Computed values

With HSE06 (partly with r2SCAN force constants) + T-matrix and Boltzmann transport, we obtain for the point defect Sr_In in GaInZnO4 [R3m, rhombohedral] (modeled as ordered, q = -1 defects at 1E20/cm³, no phonon scattering by electrons or holes) (remark: the same calculation in r2SCAN missed its lab check on dopants that give free carriers; the real, disordered material conducts heat much less well) a mean phonon-defect scattering rate from the mass change alone (0.5 THz) of 0.00084 ns⁻¹, a mean phonon-defect scattering rate from the mass change alone (1 THz) of 0.013 ns⁻¹, a mean phonon-defect scattering rate from the mass change alone (1.5 THz) of 0.074 ns⁻¹, a mean phonon-defect scattering rate from the mass change alone (2 THz) of 0.20 ns⁻¹, a mean phonon-defect scattering rate from the mass change alone (3 THz) of 9.7 ns⁻¹ and a mean phonon-defect scattering rate from the mass change alone (4 THz) of 4.6 ns⁻¹.